Computed values

Within optB88-vdW, the (0001) surface of FeCo4 (space group R-3m) (8.0 Å film) (remark: doubtful: it includes the strain energy of another functional's geometry) is found to have a surface energy σ of 3.0 J m⁻².
Within DFT (LDA), Cs2CdAsH (space group P21/m) is found to have a calculated bandgap energy of 1.2 eV.
Within PET-OMAD-S (machine-learned potential), tetragonal MgHf12In3 (space group P4/mmm) is found to have an elastic constant C44 of 62.53 GPa and a ν (Hill average) of 0.310.
Within DFT (PBEsol), hexagonal HfFe6Sn6 (space group P6/mmm) (remark: not the ground state) is found to have a unit-cell parameter a of 5.279 Å, a lattice parameter c of 8.753 Å, a mass per unit volume of 9.637 g cm⁻³, a mean nearest-neighbour distance of 2.684 Å and a minimum interatomic distance of 2.639 Å.
The neutral point defect Fe_Co in tetragonal FeCoNi2 (space group P4/mmm) (32-atom host supercell, chemical potentials taken from the elemental phases) was studied in DFT (PBEsol), where its defect formation energy equals 0.0 eV.
In substituting for Pd in K2PdF3Cl (space group Amm2) (1 in 4) was studied in hybrid DFT (HSE06), where its average nearest-neighbor distance at the 4-coordinate dopant site equals 2.169 Å and its atomic volume change ΔΩ/Ω0 equals -0.300 %.
The (001) face of monoclinic Pt2AuZn6 (space group C2/m) (15.7 Å thick film) was studied in DFT (PBEsol), where its WF equals 4.0 eV.
Within r2SCAN+SOC, the neutral point defect In_Sn in tetragonal In9Sn2Bi (space group P4/mmm) (24-atom host supercell, chemical potentials taken from the elemental phases) (remark: doubtful: it includes the strain energy of another functional's geometry) is found to have a defect formation energy of -0.3 eV.
Within r2SCAN+SOC, the point defect Be_Sn in cubic Ti3Sn (space group Pm-3m) (sublattice concentration 1/8) is found to have a DOS near EF (about ±0.4 eV) of 1.307 states/eV per atom.
Within DFT (PBEsol), triclinic ordered BaSb1.5As0.5P (space group P1) is found to have a DOS near EF (about ±0.4 eV) of 0.132 states/eV per atom and an excess enthalpy over a mechanical mixture of C2/m BaAs2P and C2/m BaSb2P of 9.112 meV per atom.
tetragonal TaV4Mo5 (space group P4/mmm) was studied in DFT (PBEsol), where its formation energy equals -0.1 eV per atom.
Within DFT (r2SCAN), monoclinic ordered HfS1.5Te0.5 (space group C2/m) (remark: doubtful: it includes the strain energy of another functional's geometry) is found to have a formation energy of -1.6 eV per atom.
The point defect As_Sn in rhombohedral ScSnO2 (space group R-3m) (sublattice concentration 1/7) was studied in DFT (r2SCAN), where its substitution energy E_sub equals 0.8 eV.
Within DFT (r2SCAN), monoclinic TiCo2NiSi2 (space group P21/m) is found to have a DOS near EF (about ±0.4 eV) of 0.608 states/eV per atom.
Within BEEF-vdW, the (001) surface of Sr2Ag (space group C2/m) (15.0 Å film) is found to have a WF of 2.7 eV.
Within DFT (PBEsol), orthorhombic RuCo4Si5 (space group Cmmm) is found to have a DOS near EF (about ±0.4 eV) of 0.622 states/eV per atom, a spin polarization P close to the Fermi level of -13.39 % and a largest on-site spin moment of 0.453 Bohr magnetons.
Within hybrid DFT (HSE06), a neutral N vacancy (site 1 of 4) in GaAl2N3 (space group C2/m) (48-atom cell, from the pure elements) is found to have a defect formation energy of 5.2 eV.
Within DFT (PBEsol), chalcopyrite zinc germanium arsenide is found to have a bulk elastic modulus of 68 GPa.
Within DFT (PBEsol), the (100) face of orthorhombic V5Cr (space group Cmmm) (10.4 Å thick film) is found to have a DOS near EF (about ±0.2 eV) of 1.482 states/eV per atom.
triclinic Bi3Sb3Se4S2Te3 (space group P1) was studied in DFT (r2SCAN), where its harmonic mean of the directional hole effective masses equals 0.862 m_e.
Within MACE-MPA-0 (machine-learned potential), monoclinic ZrSn3S4Se4 (space group C2/m) is found to have a G_Hill of 17.61 GPa, a Hill-averaged Young's modulus of 44.17 GPa and a ν (Hill average) of 0.254.
The (311) surface of Mg2Si (space group Fm-3m) (17.2 Å film) was studied in DFT (LDA), where its IP equals 3.5 eV.
Within optB88-vdW, MnCr2TeO8 (space group Cmmm) (remark: not the ground state) is found to have a DOS near EF (about ±0.4 eV) of 0.335 states/eV per atom, a spin polarization P close to the Fermi level of 52.03 % and a largest on-site spin moment of 2.436 Bohr magnetons.
Within PET-OMAD-S (machine-learned potential), monoclinic ordered Hg0.4Zn0.6Se0.4S0.4Te0.2 (space group Pm) is found to have a S-wave velocity of the polycrystalline material of 1.779 km s⁻¹ and an elastic-constant Debye temperature TD of 204.5 K.